DFT results

Within HSE06 ΔSCF on r2SCAN+rVV10 geometries, an N atom (in C4H13N2Si; bonded to 2 C and Si, and to Hf of the surface; one of 2 alike) of the adsorbed product of the step SiH(NMe2)3 → SiH(NMe2)2* + NMe2* on pristine (-111) facet of m-HfO2 (at a coverage of 0.76/nm²) (remark: not checked against measurements; the product may have lower forms) is found to have a core-level N 1s binding-energy shift (relative to N bonded to 2 C and Si in gaseous SiH(NMe2)3) of 1.26 eV.
A C atom (in C2H6N; bonded to 3 H and N; C-N 1.47 Å) of the adsorbed product of the step Hf(NMe2)4 → Hf(NMe2)3* + NMe2* on Ru(0001) surface with a 1/4 ML p(2×2) oxygen adlayer in hcp hollow sites (at a coverage of 0.99/nm²) was studied in r2SCAN ΔSCF on r2SCAN+rVV10 geometries (remark: not checked against measurements; the product may have lower forms), where its core-level C 1s binding-energy shift (relative to C bonded to 3 H and N in gaseous Hf(NMe2)4, a mean over 8 such atoms, after adding the adsorbate-free surface's work function) equals -0.46 eV, its initial-state part of the C 1s shift (relative to C bonded to 3 H and N in gaseous Hf(NMe2)4, a mean over 8 such atoms, after adding the adsorbate-free surface's work function) equals 1.72 eV and its final-state (screening) part of the C 1s shift (relative to C bonded to 3 H and N in gaseous Hf(NMe2)4, a mean over 8 such atoms, after adding the adsorbate-free surface's work function) equals -2.18 eV.
A Ga atom (bonded to 5 O; 3.47 Å from the defect) at interstitial H (charge -1; as a hydroxyl; nearest metals Ga at 2.5 Å, Ga at 2.5 Å, Ga at 2.7 Å, Ga at 2.9 Å and Ga at 3.1 Å) in amorphous form of Ga2O3 was studied in r2SCAN (remark: not checked against measurements; a learned potential made the glass; metals trap two of the electrons; without the cell's charged background, about 0.2 eV higher per unit of positive charge; with the core hole its sign may differ), where its initial-state Ga 1s binding-energy shift (relative to its element's mean in the defect-free film) equals 0.24 eV and its initial-state Ga 1s binding-energy shift (relative to the same atom without the defect) equals 0.06 eV.
Within r2SCAN+rVV10, polar o-phase (Pca21) Hf0.5Zr0.5O2(001) with RuAl(110) top and bottom contacts shorted together (8 cation planes thick, ordered alloy, CsCl-type RuAl strained to fit the film, abrupt single-domain model, polarization counted from cubic fluorite, with 1/2 O added and 1/2 H added for each outermost cation at its top interface, at the top electrode) (remark: this method missed its lab check; includes any change in the interface's bonding) is found to have a change in the electron barrier on polarization switching (pointing away from the electrode minus toward it) of -0.22 eV and an effective screening length of -0.018 Å.
The F_O–P_Si complex in orthorhombic Si2N2O (#36) (charge -1, spin 1/2, about C1 symmetry, nucleus: N with 2 Si at 1.66 to 1.67 Å and 1 P at 2.13 Å, 2.13 Å from the atom with the most spin) was studied in HSE06 (remark: this charge is never the stable one), where its principal ¹⁴N hyperfine value (smallest in size) equals 56.3 MHz, its principal ¹⁴N hyperfine value (middle in size) equals 56.6 MHz, its principal ¹⁴N hyperfine value (largest in size) equals 72.8 MHz and its core-polarization part of the isotropic ¹⁴N hyperfine coupling equals -4.48 MHz.
the reaction AlH3(N(CH3)3)* → AlH2(N(CH3)3)* + H* on Rh(111) precovered with 1.3 hfac per nm² (1.57 nm² cell, hfac: hexafluoroacetylacetonate) was studied in optB88-vdW//rev-vdW-DF2 (remark: the same calculation in rev-vdW-DF2 missed its lab check on clean surfaces' barriers; it may split as it lands), where its activation barrier from the adsorbed reactant equals 0.06 eV.
Within r2SCAN, Tm-substituted polar orthorhombic HfO2 with Tm on 6.25% of cation sites and 1.56% of the O sites vacant to compensate it (zero stress, single Hf30Tm2O63 SQS, homogeneous polarization switching via the tetragonal phase) (remark: the same calculation in r2SCAN+rVV10 missed its lab check; the tetragonal structure is distorted; real films switch at far lower fields) is found to have an intrinsic coercive field from the path's steepest slope (forward) of 16.7 MV/cm and an intrinsic coercive field from the path's steepest slope (backward) of 16.0 MV/cm.
the protolytic ligand exchange Ir(acac)(cod) + H2O2 → Ir(OOH)(cod) + Hacac in the gas phase (Hacac: acetylacetone (enol), acac: acetylacetonate, cod: 1,5-cyclooctadiene) was studied in PW6B95-D3(BJ)//ωB97X-D3(BJ) (remark: the same calculation in ωB97M-V missed its lab check on activation energies; the saddle lies below the separated products), where its activation enthalpy at 298 K (from separated reactants, singlet path) equals 40.4 kJ/mol.
A Zn atom (bonded to 4 O; 3.50 Å from the defect) (the lower in shift of 2 such) at an O vacancy with one H 3.8 Å away (charge -1; as H on metal; the missing O was bonded to 3 Ga; the metals nearest to the vacant site are Ga at 1.4 Å, In at 2.1 Å, Zn at 2.4 Å, Ga at 3.3 Å and Ga at 3.4 Å) in a-InGaZnO (In:Ga:Zn = 1:3:2) was studied in r2SCAN (remark: not checked against measurements; a learned potential made the glass; metals trap two of the electrons, and in HSE06 such forms are almost never as stable as charge +1; without the cell's charged background, about 0.2 eV higher per unit of positive charge; with the core hole its sign may differ), where its initial-state Zn 1s binding-energy shift (relative to its element's mean in the defect-free film) equals -0.29 eV and its initial-state Zn 1s binding-energy shift (relative to the same atom without the defect) equals -0.04 eV.
Within r2SCAN-D4/SMD//B3LYP-D4, the aqueous cleavage of the Ge-O bond of Ge(GeH3)2(OH)-OGeH3 (a cluster model of germanium's native oxide) by H2O2 (keeping its O-O bond) (with 3 extra explicit water molecules and 1 M etchant, via an associative route) (remark: this method missed its lab check; in ωB97M-V/SMD it lies below a neighboring minimum, so is no barrier from that side) is found to have a Gibbs energy of the first transition state relative to the separated reactants (Ge-O forms and 2 H transfers, 25 °C) of 65.2 kJ/mol and a Gibbs energy of the second transition state relative to the separated reactants (H transfer, 25 °C) of 66.0 kJ/mol.
Within HSE06 ΔSCF on r2SCAN geometries, C on Si's site next to Cl on C's site in 4H-SiC (P63mc) (4H polytype, charge +3, on the Si site with 4 C at 1.88 to 1.89 Å and the C site with 4 Si at 1.88 to 1.90 Å, atom: Cl with 3 Si at 2.22 to 2.23 Å and 1 C at 2.49 Å, part of the defect) (remark: such values missed their lab check, which had only other elements) is found to have a core-level Cl 2p binding-energy shift (relative to Cl on C's site at charge +3) of -0.45 eV.
Within HSE06, the Ca_Ga–Sc_Ga complex in wurtzite GaN (#186) (charge +1, spin 1, about Cs symmetry, nucleus: N with 4 Ga at 1.93 to 1.96 Å, 2.89 Å from the atom with the most spin, mean of 2 alike) is found to have a principal ¹⁴N hyperfine value (smallest in size) of 0.09 MHz, a principal ¹⁴N hyperfine value (middle in size) of 0.10 MHz, a principal ¹⁴N hyperfine value (largest in size) of 5.78 MHz and a core-polarization part of the isotropic ¹⁴N hyperfine coupling of -1.88 MHz.
An O atom (bonded to 2 Ga and 1 Zn; 3.41 Å from the defect) at an O vacancy holding two H (charge +2; as one H on metal and a hydroxyl; the missing O was bonded to 2 In, 1 Ga and 1 Zn; nearest metals Zn at 1.8 Å, Ga at 1.9 Å, In at 2.8 Å, In at 2.8 Å and In at 3.2 Å) in a-InGaZnO (In:Ga:Zn = 3:2:1) was studied in r2SCAN (remark: such values missed their lab check; a learned potential made the glass; the sign means little, as η is near 1), where its quadrupole coupling C_Q of ¹⁷O equals 4.89 MHz and its field-gradient asymmetry η equals 0.95.
A Na_C center in cubic C (#227) (spin state with total moment 2 μB for defect charge -1 and 1 μB for defect charge -2) was studied in HISS (remark: the spin is unsure; this method missed its lab check), where its transition level above valence band (-1/-2) equals 4.49 eV and its transition level below conduction band (-1/-2) equals 1.53 eV.
Interstitial P in ZrSiO4 (I41/amd) (with the pure elements as reservoirs) was studied in r2SCAN with HSE06 band edges (remark: a lower state may be missing; an unsure finite-size correction; not checked against measurements), where its formation energy with Fermi level in mid gap equals 5.33 eV and its most stable charge with Fermi level in mid gap equals 3 e.
Within HSE06-D3(BJ)//r2SCAN+rVV10 with a ωB97M-V cluster correction, the etch step (*NH)SiF2(CH3) + H2O(g) → *NH2 + SiF2(CH3)(OH)(g) (H2O breaking the last Si-N back bond) on single-silanol-terminated (101) surface of α-cristobalite SiO2 with a hydroxyl density of 4.9 nm⁻² (cell area 1.63 nm²) (remark: r2SCAN+rVV10 missed its lab check on barriers) is found to have an activation barrier (from the adsorbed state) of 1.32 eV, a transition-state energy (relative to the separated reactants) of 0.66 eV and a reverse barrier (from the adsorbed products) of 1.30 eV.
Within RPBE//r2SCAN+rVV10, the etch reaction ScF3(s) + Hdmae(g) → ScF2(dmae)(g) + HF(g) (dmae = 2-dimethylaminoethoxide) of bulk ScF3 (Pm-3m) (remark: only r2SCAN+rVV10 has a lab check's verdict) is found to have an overall reaction energy per atom removed of 2.34 eV.
The reaction Al(NH3)2* + 3 F* → Al vacancy + AlF3(NH3)2(g) at a top Al atom (originally bonded to 6 F) on α-AlF3(01-12) at its sixfold site (1.92 nm² cell) was studied in RPBE//r2SCAN+rVV10 (remark: not checked against measurements; a state may be metastable), where its desorption energy of the etch product equals 2.46 eV.
Within HSE06, a near-interface Ga vacancy, HfO2 on (0001) GaN (1.6 Å into the GaN from interface 2 (N-face (000-1) GaN against HfO2), site bonded to 4 N) (remark: one site in one model; includes a wider rearrangement of the stack; not converged with the cell's size; this method missed its lab check; includes rebonding) is found to have a vertical level above valence band of GaN (charge +1 to 0) of 3.13 eV, a relaxation energy after the vertical transition (charge +1 to 0) of 1.24 eV, a vertical level above valence band of GaN (charge 0 to +1) of 0.79 eV, a relaxation energy after the vertical transition (charge 0 to +1) of 1.10 eV and a mass-weighted displacement ΔQ between the charge states (+1/0) of 4.8 amu^½ Å.
Within r2SCAN+rVV10//rev-vdW-DF2, CH3(ads) on Mo(321) with an initial acetylacetonate coverage of 1.8 per nm² (1.67 nm² cell, acac: acetylacetonate) (remark: the same calculation in rev-vdW-DF2 missed its lab check on clean surfaces; the layer has a lower arrangement that the search missed; the clean surface's cell may differ in width) is found to have a change in adsorption energy from the clean surface (positive if weaker) of 0.03 eV.
Within RPBE//rev-vdW-DF2, the elementary step CH3C(C)CH* → CH2C(C)CH* + H* on the Al/Cu-terminated θ-CuAl2(101) surface is found to have an activation barrier from the adsorbed reactant of 1.54 eV.
Within r2SCAN+rVV10//rev-vdW-DF2, the reaction Si2H6* → 2 SiH3* on Si-terminated Mo3Si(110) precovered with 5.9 I per nm² (1.35 nm² cell) (remark: the same calculation in rev-vdW-DF2 missed its lab check on clean surfaces' barriers; it may split as it lands; the layer rearranges into a higher form than its reference, and a lower one may exist) is found to have an activation barrier from the adsorbed reactant of 1.96 eV.
Within rev-vdW-DF2 on r2SCAN+rVV10 geometries, the reaction Ca-O + H2 → Ca-H + H-O of one molecule with one Ca-O bond in amorphous CaMgSi2O6 (at one 2.31 Å bond picked for a low transition state, with the attacked Ca bonded to 6 O, and the leaving O to 1 Si and 2 Ca at angles of 108° and 132° to the bond) (remark: barely checked against measurements; a learned potential made the glass; other bonds change too; probably about 0.2 eV too low, to judge by coupled cluster on molecules; the search is unsure in glasses with a metal; the attacked bond doesn't fully break) is found to have a transition-state energy (relative to the free gas and the empty glass) of 0.99 eV and an activation barrier (from the molecule's lowest state beside the bond) of 0.94 eV.
Within HSE06 on r2SCAN geometries, an O atom (bonded to 3 In and 1 Zn; 2.52 Å from the defect) at interstitial H (charge -1; as H on metal; nearest metals In at 1.8 Å, In at 2.2 Å, Ga at 2.7 Å, Zn at 2.8 Å and Ga at 2.9 Å) in a-InGaZnO (In:Ga:Zn = 2:1:2) (remark: such values missed their lab check; a learned potential made the glass; usually not the lowest form at this charge; the sign means little, as η is near 1) is found to have a quadrupole coupling C_Q of ¹⁷O of 1.74 MHz.